Computed values

| Crystal | Symmetry | Functional | Remark | Formation energy [eV per atom] |
|---|---|---|---|---|
| Cd6S3Se2Te | P3m1 | PBE | - | -0.59 |
| Ba3Hf3Al2C2 | P-4m2 | PBE | - | 0.25 |
| AlBN2 | P-6m2 | r²SCAN | doubtful: it includes the strain energy of another functional's geometry | -0.60 |
| AgZn2InSe4 | Cm | MACE-MPA-0 (machine-learned potential) | - | -0.55 |